First-principles data

| Compound | Case | Method | Remark | Energy with respect to 0.875 BaTiO₃ + 0.125 BiScO₃ in their perovskite phases [meV per formula unit] |
|---|---|---|---|---|
| 8-formula-unit BaTiO₃ perovskite supercell with 1 Bi substituted for Ba and 1 Sc for Ti | one quasi-random cell, stress-free | PBEsol | not checked against measurements | 26.4 |